Calculated properties

Compound & System & Theory & Remark & Result \\
\hline
amorphous GeS2 & one HCl molecule, at one cell's lowest site, centred 3.38 Å from the nearest atom of the undisturbed glass, closest contact H to S 2.23 Å, at rest & r²SCAN+rVV10 & a learned potential made the glass; for the intact gas, which may also react with the glass & harmonic wavenumber of the guest with the glass held still (highest mode) 2480 cm-1; harmonic wavenumber of the guest with the glass held still (2nd highest mode) 500 cm-1; harmonic wavenumber of the guest with the glass held still (3rd highest mode) 380 cm-1; harmonic wavenumber of the guest with the glass held still (4th highest mode) 120 cm-1; harmonic wavenumber of the guest with the glass held still (5th highest mode) 70 cm-1; harmonic wavenumber of the guest with the glass held still (6th highest mode) 40 cm-1 \\
amorphous CaMgSi2O6 & one H2 molecule, at one cell's bottleneck, in a ring of 1 Mg, 4 Si and 5 O atoms, centred 1.88 Å from the nearest atom of the undisturbed glass, closest contact H to Mg 1.98 Å, at the transition state & r²SCAN+rVV10 & a learned potential made the glass; bonds of the glass change; a lower path may be missing & harmonic wavenumber of the guest with the glass held still (highest mode) 4340 cm-1; harmonic wavenumber of the guest with the glass held still (2nd highest mode) 1060 cm-1; harmonic wavenumber of the guest with the glass held still (3rd highest mode) 1010 cm-1; harmonic wavenumber of the guest with the glass held still (4th highest mode) 840 cm-1; harmonic wavenumber of the guest with the glass held still (5th highest mode) 660 cm-1 \\
vitreous GeSe$_2$ & one CH4 molecule, energetically preferred site in one glass model, centered 3.45 Å from the nearest atom of the unperturbed network, closest approach H–Se at 2.98 Å, guest at rest & r²SCAN+rVV10 & a learned potential made the glass & harmonic wavenumber of the guest with the glass held still (7th highest mode) 1310 cm-1; harmonic wavenumber of the guest with the glass held still (8th highest mode) 1300 cm-1; harmonic wavenumber of the guest with the glass held still (9th highest mode) 1300 cm-1; harmonic wavenumber of the guest with the glass held still (10th highest mode) 210 cm-1; harmonic wavenumber of the guest with the glass held still (11th highest mode) 170 cm-1; harmonic wavenumber of the guest with the glass held still (12th highest mode) 130 cm-1 \\